We ran r2SCAN on r2SCAN+rVV10 geometries on an O atom (in C4H10AlO3; bonded to O and C; accepting an H bond from O) of the adsorbed product of the step O-AlEt2* + O3 → O-AlEt(CH2CH2-OOOH)* (earlier: AlEt3 monomer binds at O-H and loses Et as C2H6) on OH-terminated α-cristobalite SiO2(101) bearing 4.9 single Si–OH groups per square nanometer (0.61 nm⁻² coverage) (remark: the product may have lower forms) and found that its Q_Bader of O (ground state) is -0.57 e.
When the lithium-indium pair (Li(i)–In(Hf)) in monoclinic HfO2 (net charge 0 e) is calculated with r2SCAN, the q_Bader(O) averaged over 3 atoms 1.8 Å from the defect center is -1.34 e, the Bader atomic charge at a single O site (distance to defect centre: 2.4 Å) is -1.34 e, the Bader atomic charge at a single O site (distance to defect centre: 2.8 Å) is -1.35 e, the q_Bader(O) averaged over 2 atoms 2.9 Å from the defect center is -1.31 e, the Bader atomic charge at a single O site (distance to defect centre: 3.0 Å) is -1.33 e and the Bader atomic charge at a single Hf site (distance to defect centre: 3.0 Å) is 2.64 e.
We ran r2SCAN on the silicon-indium pair (Si(Ga)–In(Ga)) in beta-Ga2O3 (charge state +1, at two Ga sites coordinated by 6 O at 1.94–2.07 Å and 4 O at 1.84–1.87 Å, respectively) and found that its Bader atomic charge at a single O site (distance to defect centre: 0.9 Å) is -1.48 e, its Bader atomic charge at a single O site (distance to defect centre: 2.2 Å) is -1.48 e, its Bader atomic charge at a single O site (distance to defect centre: 2.3 Å) is -1.29 e, its Bader atomic charge at a single O site (distance to defect centre: 2.4 Å) is -1.30 e, its Ga QTAIM charge (single atom, 2.8 Å from the defect centre, lower-valued of 2 site types there) is 1.92 e and its Bader charge of one Ga atom 2.8 Å from the defect center (higher value of the 2 types at that distance) is 2.00 e.
We ran r2SCAN on the vacancy-lanthanum pair (V(O)–La(Zr)) in ordered Hf0.5Zr0.5O2 [Pc] (polar orthorhombic phase, Hf and Zr in alternate (001) planes, charge -1, on the O site with 2 Zr at 2.04 to 2.16 Å and 1 Hf at 2.13 Å, atom: O with 2 Hf at 2.09 to 2.21 Å, 1 Zr at 2.17 Å and 1 La at 2.48 Å, 2.5 Å from the defect) (remark: the vacancy's electrons may be shared out unevenly) and found that its QTAIM atomic charge of O in the ground state is -1.34 e and its shift in the QTAIM atomic charge of O from its value in the defect-free crystal is 0.00 e.
We ran r2SCAN on r2SCAN+rVV10 geometries on a surface O atom (bonded to Al, and to W of the adsorbate; 0.5 Å above the adsorbate-free surface's top heavy atom) beside the adsorbed product of the step WF5* → WF4* + F* (earlier: WF6 dissociates at its bond to F) on clean α-Al2O3(0001) slab (0.73 nm⁻² coverage) (remark: the product may have lower forms; less sure, as electrons probably drifted into a level that the hole pulls down) and found that its Q_Bader of O (final state, incl. core-hole charge) is -0.64 e.
We ran r2SCAN on Sr on Zr's site next to a vacancy of O in monoclinic ZrO2 [P21/c] (charge 0, on the O site with 3 Zr at 2.05 to 2.16 Å, atom: O with 2 Zr at 1.96 to 2.07 Å and 1 Sr at 2.28 Å, 2.3 Å from the defect) and found that its QTAIM atomic charge of O in the ground state is -1.29 e and its shift in the QTAIM atomic charge of O from its value in the defect-free crystal is 0.01 e.
We ran r2SCAN on r2SCAN+rVV10 geometries on a surface O atom (bonded to H and Zn, and to Zn of the adsorbate; accepting an H bond from O; 0.1 Å above the adsorbate-free surface's top heavy atom) beside the adsorbed product of the step O-H* + ZnEt2 → O-ZnEt* + C2H6 on hydroxylated ZnO(10-10) surface of wurtzite with 3.0 terminal OH, 3.0 bridging OH and 3.0 H2O molecules per nm² (0.75 nm⁻² coverage) (remark: the product may have lower forms) and found that its Q_Bader of O (ground state) is -1.28 e and its Q_Bader of O (final state, incl. core-hole charge) is -0.83 e.
When the germanium-calcium pair (Ge(Y)–Ca(Y)) in cubic Y2O3 [Ia-3] (charge 0, on the Y site with 6 O at 2.25 to 2.33 Å, atom: O with 1 Ge at 1.80 Å, 2 Y at 2.48 Å and 1 Ca at 2.62 Å, 1.8 Å from the defect) is calculated with r2SCAN, the QTAIM atomic charge of O in the ground state is -1.38 e and the shift in the QTAIM atomic charge of O from its value in the defect-free crystal is 0.09 e.